Calculated properties

Within MS0, Nb4Ir4Ga2BiSb (I-4) (remark: doubtful: it includes the strain energy of another functional's geometry) is found to have a formation energy referenced to the I4̄2d phases of Nb₂Ir₂GaBi and Nb₂Ir₂GaSb of 1.422 meV per atom.